## VRu2Ir in Cmcm
r2SCAN results
root-mean-square Fermi velocity: 3.68 10⁵ m/s
plasma frequency along a: 4.30 eV
plasma frequency along b: 3.99 eV
plasma frequency along c: 5.71 eV

## Fe3Ir5 in Cmmm
r2SCAN results
root-mean-square Fermi velocity: 2.51 10⁵ m/s
plasma frequency along a: 3.08 eV
plasma frequency along b: 3.35 eV
plasma frequency along c: 3.17 eV